DFT results

Compound, Symmetry, Theory, Result
triclinic SrBi₅O₉, P1, r2SCAN+rVV10, layer thickness between outermost atomic planes 6.69 Å; bulk interlayer spacing 9.33 Å; minimum interlayer atom–atom distance 3.15 Å
monoclinic LiNb₂Cl₆, C2/m, r2SCAN+rVV10, layer thickness between outermost atomic planes 3.60 Å; bulk interlayer spacing 6.29 Å; minimum interlayer atom–atom distance 3.47 Å
monoclinic C₂H₅ClN₆PbS, P2₁/c, r2SCAN+rVV10, layer thickness between outermost atomic planes 8.33 Å; bulk interlayer spacing 9.08 Å; minimum interlayer atom–atom distance 2.25 Å
CuPd2F11, Ibam, r2SCAN+rVV10, layer thickness between outermost atomic planes 4.21 Å; bulk interlayer spacing 5.34 Å; minimum interlayer atom–atom distance 2.56 Å
monoclinic HgAs₂S₄, C2/m, r2SCAN+rVV10, layer thickness between outermost atomic planes 3.94 Å; bulk interlayer spacing 5.91 Å; minimum interlayer atom–atom distance 3.20 Å
Sb4Te3Se3, Cm, r2SCAN+rVV10, layer thickness between outermost atomic planes 7.15 Å; bulk interlayer spacing 10.05 Å; minimum interlayer atom–atom distance 3.80 Å
monoclinic MnS₂ (manganese disulfide), C2/m, r2SCAN+rVV10, layer thickness between outermost atomic planes 2.70 Å; relaxation strain of the exfoliated layer 0.0 %; bulk interlayer spacing 5.77 Å; minimum interlayer atom–atom distance 3.63 Å
orthorhombic Sr₃ZnGa, Cmcm, r2SCAN+rVV10, layer thickness between outermost atomic planes 7.45 Å; bulk interlayer spacing 10.96 Å; minimum interlayer atom–atom distance 4.43 Å
monoclinic Ge₂VBr₆, C2/m, r2SCAN+U+rVV10, layer thickness between outermost atomic planes 3.31 Å; bulk interlayer spacing 6.29 Å; minimum interlayer atom–atom distance 3.82 Å
trigonal ZrSe₂ (zirconium diselenide), P3̄m1, r2SCAN+rVV10, layer thickness between outermost atomic planes 3.13 Å; relaxation strain of the exfoliated layer 0.0 %; bulk interlayer spacing 6.18 Å; minimum interlayer atom–atom distance 3.75 Å
monoclinic C₁₀H₈Cl₂Cu₂N₂, P2₁/c, r2SCAN+rVV10, layer thickness between outermost atomic planes 4.66 Å; bulk interlayer spacing 5.60 Å; minimum interlayer atom–atom distance 2.63 Å
monoclinic Co₂TeSe₃, C2/m, r2SCAN+rVV10, layer thickness between outermost atomic planes 3.26 Å; bulk interlayer spacing 5.30 Å; minimum interlayer atom–atom distance 3.32 Å